With r²SCAN, we obtain for monoclinic In8SnPb in #12 a mean distance from Pb to its 12 nearest neighbours of 3.436 Å.